Calculated properties

When a neutral Na atom interacting with a neutral Si atom in vacuum (lowest-lying state found, central collision (b = 0), energy in the centre-of-mass frame) is calculated with scalar-relativistic Hartree-Fock (remark: not checked against measurements), the internuclear separation at closest approach for E = 1000 eV is 0.3539 Å and the internuclear separation at closest approach for E = 3000 eV is 0.2175 Å.
We ran scalar-relativistic CCSD(T) on a neutral N atom interacting with a neutral Au atom in vacuum (lowest-lying state found, central collision (b = 0), energy in the centre-of-mass frame) (remark: not checked against measurements) and found that its internuclear separation at closest approach for E = 1000 eV is 0.4752 Å and its internuclear separation at closest approach for E = 3000 eV is 0.3187 Å.
When a neutral Ni atom interacting with a neutral Sn atom in vacuum (lowest-lying state found, central collision (b = 0), energy in the centre-of-mass frame) is calculated with scalar-relativistic PBE0 (remark: not checked against measurements), the internuclear separation at closest approach for E = 1 eV is 1.840 Å, the internuclear separation at closest approach for E = 3 eV is 1.743 Å, the internuclear separation at closest approach for E = 10 eV is 1.568 Å, the internuclear separation at closest approach for E = 30 eV is 1.352 Å, the internuclear separation at closest approach for E = 100 eV is 1.096 Å and the internuclear separation at closest approach for E = 300 eV is 0.858 Å.
When a neutral C atom interacting with a neutral I atom in vacuum (lowest-lying state found, central collision (b = 0), energy in the centre-of-mass frame) is calculated with scalar-relativistic CCSD(T) (remark: not checked against measurements), the internuclear separation at closest approach for E = 1 eV is 1.567 Å, the internuclear separation at closest approach for E = 3 eV is 1.499 Å, the internuclear separation at closest approach for E = 10 eV is 1.357 Å, the internuclear separation at closest approach for E = 30 eV is 1.166 Å, the internuclear separation at closest approach for E = 100 eV is 0.901 Å and the internuclear separation at closest approach for E = 300 eV is 0.657 Å.
We ran scalar-relativistic CCSD(T) on a neutral Se atom interacting with a neutral Mo atom in vacuum (lowest-lying state found, central collision (b = 0), energy in the centre-of-mass frame) (remark: not checked against measurements; less sure, as one determinant describes the pair poorly) and found that its internuclear separation at closest approach for E = 100 eV is 1.123 Å.
When an isolated pair of neutral F and Ne atoms (lowest electronic state found, head-on collision, by centre-of-mass energy) is calculated with scalar-relativistic ωB97M-V (remark: not checked against measurements), the internuclear separation at closest approach for E = 1000 eV is 0.2948 Å and the internuclear separation at closest approach for E = 3000 eV is 0.166 Å.
We ran scalar-relativistic CCSD(T) on a homonuclear pair of neutral chlorine atoms in isolation (lowest-lying state found, central collision (b = 0), energy in the centre-of-mass frame) (remark: not checked against measurements) and found that its internuclear separation at closest approach for E = 1000 eV is 0.4399 Å.
When a neutral Zr atom interacting with a neutral Ta atom in vacuum (lowest-lying state found, central collision (b = 0), energy in the centre-of-mass frame) is calculated with scalar-relativistic ωB97M-V (remark: not checked against measurements; lacks spin-orbit coupling, which matters here), the internuclear separation at closest approach for E = 1 eV is 1.792 Å, the internuclear separation at closest approach for E = 3 eV is 1.720 Å, the internuclear separation at closest approach for E = 10 eV is 1.586 Å, the internuclear separation at closest approach for E = 30 eV is 1.401 Å and the internuclear separation at closest approach for E = 100 eV is 1.161 Å.
When an isolated pair of neutral Mg and Ga atoms (lowest electronic state found, head-on collision, by centre-of-mass energy) is calculated with scalar-relativistic PBE0 (remark: not checked against measurements), the internuclear separation at closest approach for E = 1 eV is 2.097 Å, the internuclear separation at closest approach for E = 3 eV is 1.860 Å, the internuclear separation at closest approach for E = 10 eV is 1.498 Å, the internuclear separation at closest approach for E = 30 eV is 1.174 Å, the internuclear separation at closest approach for E = 100 eV is 0.891 Å and the internuclear separation at closest approach for E = 300 eV is 0.674 Å.
We ran scalar-relativistic ωB97M-V on an isolated pair of neutral O and Cd atoms (lowest electronic state found, head-on collision, by centre-of-mass energy) (remark: not checked against measurements) and found that its internuclear separation at closest approach for E = 1000 eV is 0.4595 Å and its internuclear separation at closest approach for E = 3000 eV is 0.2973 Å.
When a neutral Li atom interacting with a neutral B atom in vacuum (lowest-lying state found, central collision (b = 0), energy in the centre-of-mass frame) is calculated with scalar-relativistic CCSD(T) (remark: not checked against measurements), the internuclear separation at closest approach for E = 1 eV is 1.418 Å, the internuclear separation at closest approach for E = 3 eV is 1.246 Å, the internuclear separation at closest approach for E = 10 eV is 0.942 Å, the internuclear separation at closest approach for E = 30 eV is 0.639 Å, the internuclear separation at closest approach for E = 100 eV is 0.4126 Å and the internuclear separation at closest approach for E = 300 eV is 0.2531 Å.
When a neutral N atom interacting with a neutral Rh atom in vacuum (lowest-lying state found, central collision (b = 0), energy in the centre-of-mass frame) is calculated with scalar-relativistic MP2 (remark: not checked against measurements), the internuclear separation at closest approach for E = 10 eV is 1.128 Å, the internuclear separation at closest approach for E = 30 eV is 0.992 Å, the internuclear separation at closest approach for E = 100 eV is 0.805 Å, the internuclear separation at closest approach for E = 300 eV is 0.628 Å, the internuclear separation at closest approach for E = 1000 eV is 0.4268 Å and the internuclear separation at closest approach for E = 3000 eV is 0.2773 Å.
We ran scalar-relativistic MP2 on a neutral Zr atom interacting with a neutral Os atom in vacuum (lowest-lying state found, central collision (b = 0), energy in the centre-of-mass frame) (remark: not checked against measurements; lacks spin-orbit coupling, which matters here; less sure, as one determinant describes the pair poorly; far from CCSD(T), as second order isn't enough) and found that its internuclear separation at closest approach for E = 1 eV is 1.583 Å, its internuclear separation at closest approach for E = 3 eV is 1.559 Å and its internuclear separation at closest approach for E = 10 eV is 1.492 Å.
We ran scalar-relativistic PBE0 on a neutral Co atom interacting with a neutral Bi atom in vacuum (lowest-lying state found, central collision (b = 0), energy in the centre-of-mass frame) (remark: not checked against measurements) and found that its internuclear separation at closest approach for E = 1000 eV is 0.667 Å and its internuclear separation at closest approach for E = 3000 eV is 0.4886 Å.
When an isolated pair of neutral H and F atoms (lowest electronic state found, head-on collision, by centre-of-mass energy) is calculated with scalar-relativistic MP2 (remark: not checked against measurements), the internuclear separation at closest approach for E = 1000 eV is 0.0823 Å.
When a neutral Li atom interacting with a neutral Mo atom in vacuum (lowest-lying state found, central collision (b = 0), energy in the centre-of-mass frame) is calculated with scalar-relativistic r2SCAN (remark: not checked against measurements), the internuclear separation at closest approach for E = 1 eV is 1.902 Å, the internuclear separation at closest approach for E = 3 eV is 1.641 Å, the internuclear separation at closest approach for E = 10 eV is 1.254 Å, the internuclear separation at closest approach for E = 30 eV is 0.983 Å, the internuclear separation at closest approach for E = 100 eV is 0.713 Å and the internuclear separation at closest approach for E = 300 eV is 0.501 Å.
When a neutral Ar atom interacting with a neutral Mo atom in vacuum (lowest-lying state found, central collision (b = 0), energy in the centre-of-mass frame) is calculated with scalar-relativistic Hartree-Fock (remark: not checked against measurements), the internuclear separation at closest approach for E = 1000 eV is 0.558 Å and the internuclear separation at closest approach for E = 3000 eV is 0.3813 Å.
When a neutral Li atom interacting with a neutral Nb atom in vacuum (lowest-lying state found, central collision (b = 0), energy in the centre-of-mass frame) is calculated with scalar-relativistic LDA (remark: not checked against measurements), the internuclear separation at closest approach for E = 1 eV is 1.697 Å, the internuclear separation at closest approach for E = 3 eV is 1.483 Å, the internuclear separation at closest approach for E = 10 eV is 1.201 Å, the internuclear separation at closest approach for E = 30 eV is 0.968 Å, the internuclear separation at closest approach for E = 100 eV is 0.708 Å and the internuclear separation at closest approach for E = 300 eV is 0.4991 Å.
When an isolated pair of neutral Se and Au atoms (lowest electronic state found, head-on collision, by centre-of-mass energy) is calculated with scalar-relativistic PBE0 (remark: not checked against measurements), the internuclear separation at closest approach for E = 1 eV is 1.842 Å, the internuclear separation at closest approach for E = 3 eV is 1.764 Å, the internuclear separation at closest approach for E = 10 eV is 1.612 Å, the internuclear separation at closest approach for E = 30 eV is 1.413 Å, the internuclear separation at closest approach for E = 100 eV is 1.164 Å and the internuclear separation at closest approach for E = 300 eV is 0.934 Å.
When a neutral Fe atom interacting with a neutral Nb atom in vacuum (lowest-lying state found, central collision (b = 0), energy in the centre-of-mass frame) is calculated with scalar-relativistic LDA (remark: not checked against measurements), the internuclear separation at closest approach for E = 1000 eV is 0.592 Å and the internuclear separation at closest approach for E = 3000 eV is 0.4124 Å.
We ran scalar-relativistic MP2 on an isolated pair of neutral Ar and Ba atoms (lowest electronic state found, head-on collision, by centre-of-mass energy) (remark: not checked against measurements) and found that its internuclear separation at closest approach for E = 1 eV is 2.584 Å, its internuclear separation at closest approach for E = 3 eV is 2.250 Å, its internuclear separation at closest approach for E = 10 eV is 1.886 Å, its internuclear separation at closest approach for E = 30 eV is 1.545 Å, its internuclear separation at closest approach for E = 100 eV is 1.184 Å and its internuclear separation at closest approach for E = 300 eV is 0.875 Å.
We ran scalar-relativistic r2SCAN on an isolated pair of neutral Cu and Hf atoms (lowest electronic state found, head-on collision, by centre-of-mass energy) (remark: not checked against measurements; lacks spin-orbit coupling, which matters here) and found that its internuclear separation at closest approach for E = 1 eV is 1.833 Å, its internuclear separation at closest approach for E = 3 eV is 1.723 Å, its internuclear separation at closest approach for E = 10 eV is 1.528 Å, its internuclear separation at closest approach for E = 30 eV is 1.312 Å and its internuclear separation at closest approach for E = 100 eV is 1.068 Å.
When a neutral Ne atom interacting with a neutral Tc atom in vacuum (lowest-lying state found, central collision (b = 0), energy in the centre-of-mass frame) is calculated with scalar-relativistic MP2 (remark: not checked against measurements), the internuclear separation at closest approach for E = 1 eV is 2.140 Å, the internuclear separation at closest approach for E = 3 eV is 1.794 Å, the internuclear separation at closest approach for E = 10 eV is 1.474 Å, the internuclear separation at closest approach for E = 30 eV is 1.204 Å, the internuclear separation at closest approach for E = 100 eV is 0.910 Å and the internuclear separation at closest approach for E = 300 eV is 0.680 Å.
We ran scalar-relativistic MP2 on an isolated pair of neutral Co and Ru atoms (lowest electronic state found, head-on collision, by centre-of-mass energy) (remark: not checked against measurements; far from CCSD(T), as second order isn't enough) and found that its internuclear separation at closest approach for E = 30 eV is 1.209 Å.
We ran scalar-relativistic ωB97M-V on a neutral Xe atom interacting with a neutral Ta atom in vacuum (lowest-lying state found, central collision (b = 0), energy in the centre-of-mass frame) (remark: not checked against measurements) and found that its internuclear separation at closest approach for E = 300 eV is 1.013 Å, its internuclear separation at closest approach for E = 1000 eV is 0.751 Å and its internuclear separation at closest approach for E = 3000 eV is 0.554 Å.
When a neutral Nb atom interacting with a neutral Ir atom in vacuum (lowest-lying state found, central collision (b = 0), energy in the centre-of-mass frame) is calculated with scalar-relativistic r2SCAN (remark: not checked against measurements; lacks spin-orbit coupling, which matters here), the internuclear separation at closest approach for E = 1 eV is 1.669 Å, the internuclear separation at closest approach for E = 3 eV is 1.629 Å, the internuclear separation at closest approach for E = 10 eV is 1.529 Å, the internuclear separation at closest approach for E = 30 eV is 1.379 Å and the internuclear separation at closest approach for E = 100 eV is 1.163 Å.
We ran scalar-relativistic MP2 on a neutral K atom interacting with a neutral Tl atom in vacuum (lowest-lying state found, central collision (b = 0), energy in the centre-of-mass frame) (remark: not checked against measurements; lacks spin-orbit coupling, which matters here) and found that its internuclear separation at closest approach for E = 1 eV is 2.454 Å, its internuclear separation at closest approach for E = 3 eV is 2.158 Å, its internuclear separation at closest approach for E = 10 eV is 1.805 Å, its internuclear separation at closest approach for E = 30 eV is 1.479 Å and its internuclear separation at closest approach for E = 100 eV is 1.148 Å.
When a neutral Ge atom interacting with a neutral Y atom in vacuum (lowest-lying state found, central collision (b = 0), energy in the centre-of-mass frame) is calculated with scalar-relativistic MP2 (remark: not checked against measurements; less sure, as one determinant describes the pair poorly), the internuclear separation at closest approach for E = 10 eV is 1.629 Å.
When a neutral F atom interacting with a neutral Rb atom in vacuum (lowest-lying state found, central collision (b = 0), energy in the centre-of-mass frame) is calculated with scalar-relativistic CCSD(T) (remark: not checked against measurements), the internuclear separation at closest approach for E = 1000 eV is 0.4397 Å and the internuclear separation at closest approach for E = 3000 eV is 0.287 Å.
When a neutral Be atom interacting with a neutral Fe atom in vacuum (lowest-lying state found, central collision (b = 0), energy in the centre-of-mass frame) is calculated with scalar-relativistic LDA (remark: not checked against measurements), the internuclear separation at closest approach for E = 1000 eV is 0.2879 Å and the internuclear separation at closest approach for E = 3000 eV is 0.1727 Å.
We ran scalar-relativistic Hartree-Fock on a neutral Mn atom interacting with a neutral Hf atom in vacuum (lowest-lying state found, central collision (b = 0), energy in the centre-of-mass frame) (remark: not checked against measurements; lacks spin-orbit coupling, which matters here) and found that its internuclear separation at closest approach for E = 10 eV is 1.650 Å, its internuclear separation at closest approach for E = 30 eV is 1.330 Å and its internuclear separation at closest approach for E = 100 eV is 1.051 Å.
We ran scalar-relativistic CCSD(T) on a homonuclear pair of neutral neon atoms in isolation (lowest-lying state found, central collision (b = 0), energy in the centre-of-mass frame) (remark: the same calculation in r2SCAN missed its lab check on noble gases' repulsion below 80 eV) and found that its internuclear separation at closest approach for E = 1000 eV is 0.308 Å and its internuclear separation at closest approach for E = 3000 eV is 0.1763 Å.